Simulation summary

[r²SCAN+rVV10 with spin–orbit coupling] adjacent Nb_Mo–C_S complex in free-standing monolayer 2H-MoS2 (remark: such values missed their lab check): E(-/2-) - E_VBM = 2.24 eV, E_CBM - E(-/2-) = -0.51 eV, defect level ε(-1/-2) with respect to the vacuum level = -3.88 eV
[r²SCAN-D4/SMD//B3LYP-D4] F⁻-induced Si–O bond scission in the SiO2 model cluster SiF3-OSi(OH)3 in water, 1 further explicit water, etchant at 1 mol/L, associative path (remark: this method missed its lab check; the change with temperature is unreliable; with so few waters the barrier may be far off): log10 of the per-bond transition state theory rate in s⁻¹ at 80 °C in 1 M etchant = 3.1
[DD-r²SCAN] monoclinic HfO2 in P21/c, F on O's site next to S on O's site, in its lowest form at each charge (remark: not checked against measurements): algebraically smallest eigenvalue of Pij, the elastic dipole tensor, in the -1 charge state with EF at the valence-band edge (positive if the crystal expands) = 8.0 eV, intermediate principal component of the defect elastic dipole in charge state -1, Fermi energy at the valence-band maximum, positive for a defect that expands the host = 18.2 eV, largest principal value of the elastic dipole tensor in charge state -1 with the Fermi level at the VBM (positive for lattice expansion) = 23.9 eV
[r²SCAN+rVV10] bare, distorted (100) surface of cubic TaN, N atom (bonded to 2 C and Hf) of intact adsorbed Hf(NEtMe)4, coverage 0.65 per nm² (remark: the thin slab distorts; the surface is metastable, as it has a lower form): bonded N–C distance = 1.45 Å, bonded N–Hf distance = 2.08 Å, height z (z = 0 at the top heavy atom of the adsorbate-free surface) = 4.2 Å
[RPBE ΔSCF on r²SCAN+rVV10 geometries] bare Mo(110), O atom (bonded to C and Hf) of intact adsorbed Hf(OiPr)4, coverage 0.65 per nm² (remark: its lab check passed, but had no case like this; a charge-transfer final state, so the main line may lie higher): binding energy of the O 1s photoemission line (zero at the Fermi level, calibrated using one measured line) = 531.33 eV
[r²SCAN] Mo2C in Pbcn, interstitial Re (remark: not checked against measurements; it pushes an atom of Mo off its site): Re defect formation energy (reference: elemental bulk Re) = 6.11 eV
[PBEsol on rescaled r²SCAN geometries] palladium monosilicide in Pnma, No. 62, freestanding nanowire (growth direction [001], diameter 0.61 nm), 12 atoms per repeat, as Pd6Si6 (remark: not checked against measurements): energy per atom relative to the bulk crystal at 0 K = 1.085 eV per atom, excess energy per unit nominal surface area at 0 K = 1.80 J/m2
[HSE06] cubic indium phosphide in F-43m, No. 216, phosphorus antisite on the indium site, charge +1, spin 1/2, about C3v symmetry, nucleus: In with 4 P at 2.55 to 2.57 Å, 2.57 Å from the atom with the most spin, mean of 3 alike (remark: its structure isn't quite that of the measured centre): site spin magnetisation (Voronoi-cell integration) = 0.018 electrons, atomic p spin population ρp (PAW sphere) = 0.004 electrons, Nd↑ − Nd↓ in the atom's PAW sphere = 0.007 electrons
[r²SCAN] GaAlAs2 (space group P-4m2) in which Se replaces 3.12% of the As atoms (6.8×10²⁰ cm⁻³), ordered alloy, periodic array of neutral dopants, at the undoped r2SCAN lattice, site symmetry mm2 (remark: not checked against measurements): ⟨dNN⟩ around Se = 2.558 Å, shortest Se nearest-neighbor distance = 2.509 Å, d_max(Se–NN) = 2.608 Å, deviation of the selenium position from the ideal site = 0.00 Å, mean radius R1 of the replaced atom's first coordination shell in the dopant-free host = 2.457 Å
[r²SCAN+rVV10] GaN(10-10), with one OH on each top Ga and one H on each top N, after replacing 1.0 OH per nm² by Br, reaction OH(surface) + HBr(g) → Br(surface) + H2O(g), 0.99 nm² cell (remark: not checked against measurements): coverage-averaged reaction energy, 0 → this coverage = -0.69 eV
[r²SCAN + Kubo-Greenwood on PBEsol geometries] titanium disilicide in Fddd, No. 70, argon atoms randomly occupying silicon lattice sites, 6.2 per 100 lattice sites, or 9% of the Si sites, atoms at rest, averaged over directions (remark: many defects may have changed form on relaxing): residual electrical resistivity = 145 micro-ohm cm, residual resistivity per unit defect concentration = 23 μΩ cm per % of sites
[HSE06] zinc-blende CdTe in F-43m, interstitial B, with the pure elements as reservoirs (remark: a lower state may be missing; not checked against measurements): E_form (EF at midgap) = 3.73 eV, energetically most favorable charge state, Fermi level halfway between VBM and CBM = 1 e, charge-state +3 formation energy (EF at the VB maximum) = 2.10 eV, charge-state +1 formation energy (EF at the VB maximum) = 2.95 eV
[LAK with a full core hole on r²SCAN geometries] amorphous InGaZnO4, O atom (of a hydroxyl; neighbours Ga at 1.88 Å (which has 4 O), In at 2.23 Å (6 O); H at 0.992 Å; 0.99 Å from the defect) at interstitial H (charge +1; as a hydroxyl; nearest metals Ga at 2.5 Å, Ga at 2.5 Å, In at 2.8 Å, In at 2.8 Å and Ga at 3.2 Å) (remark: such values missed their lab check; a learned potential made the glass; includes a lasting rearrangement of the glass): oxygen K-edge absorption threshold shift ΔE relative to the same atom in the absence of the defect = 2.03 eV, ΔE_centroid (O K-edge XAS, relative to the same atom without the defect) = 1.24 eV
[r²SCAN+rVV10] Si(110):H (1 H per top Si), etch step (*Si)(*SiH)2SiH + H2O2(g) → (*Si)(*SiH)2Si(OH) + H2O(g) (H2O2 replacing H), 1.25 nm² cell (remark: not checked against measurements): adsorption energy of the pre-reaction complex (negative if exothermic) = -0.20 eV, ΔE_rxn with reactants and products at infinite separation = -4.25 eV
[optB88-vdW//rev-vdW-DF2] bond-breaking step that turns adsorbed Hf(NH3)F into adsorbed Hf(NH2)F plus hydrogen adatom on Hf/N-terminated HfN(100) (remark: the same calculation in rev-vdW-DF2 missed its lab check; the barrier may be too low, as DFT didn't follow the whole path): activation energy (Ea) relative to the adsorbed reactant state = 0.19 eV
[HSE06] cubic Y2O3 in Ia-3, Ge on Y's site next to Ge on Y's site, charge -1, spin 1/2, on the Y site with 6 O at a mean 2.28 Å and the Y site with 6 O at a mean 2.28 Å, about C1 symmetry, nucleus: Ge with 3 O at 1.92 to 2.03 Å, part of the defect, 3.73 Å from the atom with the most spin (remark: this charge is never the stable one): ⁷³Ge NQCC (eQV_zz/h) = 63.7 MHz, η = 0.48, site spin magnetisation (Voronoi-cell integration) = 0.001 electrons, atomic p spin population ρp (PAW sphere) = 0.001 electrons
[r²SCAN] ferroelectric lithium tantalate in R3c, No. 161, chlorine interstitial (remark: the guest may have taken a host atom's site): Bader charge of the Cl atom in charge state +5 = 1.94 e, Bader charge of the Cl atom in charge state +1 = 0.20 e
[B3LYP-D4/C-PCM with 12 explicit outer waters] [GeCl(OH)2]⁻ anion in water, trigonal pyramidal, singlet: ⟨d(Ge–Cl)⟩ = 2.513 Å, mean germanium–oxygen distance for coordinated OH⁻ = 1.889 Å, number of hydrogen bonds donated to outer-sphere water molecules = 2, number of HOH···solute hydrogen bonds from the outer waters = 6
[LC-ωPBE-D3(BJ)/SMD//B3LYP-D4] aqueous cleavage of the Si-N bond of Si(OSi(OH)3)(OH)2-NHSiH3 (a cluster model of nitride with silica on it) by H2PO4⁻, 3 further explicit waters, etchant at 1 mol/L, associative path (remark: this method missed its lab check): Gibbs free energy of association of the separated reactants into the reactant complex at 25 °C = -8.6 kJ/mol, free energy of the Si–O bond-forming transition state TS1 relative to the isolated reactants at 25 °C = 36.3 kJ/mol, ΔG of the adduct intermediate with respect to the separate reactants at 25 °C = -14.8 kJ/mol, ΔG of TS2 vs. separated reactants (Si–N cleavage, 25 °C) = 0.0 kJ/mol, ΔG(separated reactants → product complex) at 25 °C = -44.2 kJ/mol
[LDA on rescaled PBEsol geometries] titanium nitride in Fm-3m, No. 225, (113)-oriented surface, unreconstructed, vicinal to Ti-ended (111), second lowest-energy edge termination in PBEsol at midway chemical potentials, whose least coordinated atom is Ti with 3 neighbours, with 0.33 more N atoms per period than the crystal and its terraces would have (remark: not checked against measurements): workfunction = 3.58 eV; vs expt.: TiN (Fm-3m): work function 3.75 eV
[r²SCAN+rVV10] hydroxylated (101) face of α-cristobalite SiO2 with 4.9 OH nm⁻² present as single silanols, band of the bend of CH bonded to two C and Hf (mixed with the bend of OH bonded to Si; skeletal bend at CH bonded to two C and Hf; the 5th highest in wavenumber of 5 such; 9 modes per cell) at the reacting site after the step O-Hf(C5H5)2Cl* + H2O → O-Hf(C5H5)2(OH)* + HCl (earlier: HfCp2Cl2 binds at O-H and loses Cl as HCl), 1.6 nm² cell (remark: such values missed their lab check in r2SCAN+rVV10; the product may have lower forms): intensity-weighted band centre (harmonic) = 840 cm-1, harmonic frequency with H replaced by D = 661 cm-1
[rev-vdW-DF2] SiH4 on Si-terminated Mo3Si(110) with a preadsorbed N(CH3)2 density of 3.7 × 10¹⁴ cm⁻², 1.35 nm² cell (remark: this method missed its lab check on clean surfaces; the search may have missed a lower arrangement of the layer): binding energy to the surface (negative if bound) = -1.03 eV, ΔΔE_ads vs. clean surface (positive = weaker binding) = 0.36 eV
[DLPNO-CCSD(T)/CBS//B3LYP-D4 plus ωB97M-V/SMD solvation] aqueous HF etching step breaking the Si-O bond of SiH(CH3)2-OSiH3 (silylated oxide or low-k film cluster model), 3 further explicit waters, etchant at 1 mol/L, associative path (remark: this method missed its lab check): effective activation Gibbs energy at 25 °C (maximum rise above the lowest preceding minimum, reactants included) = 98.8 kJ/mol, log10 of the per-bond transition state theory rate in s⁻¹ at 25 °C in 1 M etchant = -4.5
[PBEsol on HSE06 geometries] wurtzite aluminum nitride in P6_3mc, No. 186, zirconium replacing aluminum paired with carbon replacing nitrogen, charge +1, spin 1/2, about C3v symmetry, nucleus: Al with 4 N at 1.89 to 1.90 Å, 2.87 Å from the atom with the most spin: ²⁷Al quadrupolar coupling constant = 1.79 MHz, site spin magnetisation (Voronoi-cell integration) = 0.001 electrons